| Crystal | Space group | Method | Remark | E_mix (ref. WSSe and ReSSe, both R3m) [meV atom⁻¹] |
|---|---|---|---|---|
| ReW3S4Se4 | R3m | MACE-MPA-0 (machine-learned potential) | doubtful: it includes the strain energy of another functional's geometry | -13.12 |